DFT results

## Br4Cs2Mg (I4/mmm)
HSE results
calculated direct band gap: 5.23 eV

## La3Pt4Zn7 (C2/m), (112) facet
r²SCAN results
surface energy per unit area: 0.98 J/m^2

## Ba12PtAu6 (R-3), (21-31) surface
r²SCAN results
E_vac − EF: 2.32 eV

## AuCa7Mg4O12 (Cm)
PBE0 results
maximum local moment m_max: 0.49 Bohr magnetons
net magnetization: 0.00 T
lowest energy among non-FM spin configurations, referenced to FM: -2 meV per magnetic atom

## BeCd3Se4 (I-42m)
the study of doping limits (r2SCAN, against HSE06's band edges) results
n-type dopability limit below the conduction-band minimum (CBM): -0.49 eV
p-type doping limit above the VBM: -0.22 eV

## SnGeO4 (Cmmm)
rev-vdW-DF2 results
formation energy: -1.73 eV/atom

## GeSc4Te3 (Cmmm)
r²SCAN results
E_surf for the lowest-energy termination of the most easily formed face: 0.49 J/m^2

## Cu2SiTe3 (Imm2)
r2SCAN+rVV10 results
formation energy: -0.09 eV/atom

## CsI2 (I4/mmm)
G0W0 with spin-orbit coupling results
calculated Eg: 2.87 eV

## L12 Pt3Zn, pH: 0
RPBE results
electrode potential for hydrogen adsorption calculated with RPBE: 0.18 V
electrosorption valence γ of adsorbed H at the RPBE level: 1
RPBE adsorption potential U_ads of OH: 0.93 V
electrosorption valency of OH (RPBE): -1

## Mo3NZn2 (P4132), (211) facet
r²SCAN results
E_vac − EF: 4.08 eV

## As32Cd7Ge8In16Re (I-42m)
r2SCAN+rVV10 results
volume: 26.4 Å³/atom